Calculated properties

PET-OMat (a learned potential that was trained on PBE), at its own relaxed structure and not DFT's run on B2 nickel monoaluminide [Pm-3m, no. 221] finished: ΔE_f = -0.66 eV per atom [experiment: formation enthalpy = -117.6 kJ/mol (298 K, solid alloy from solid Ni and Al)]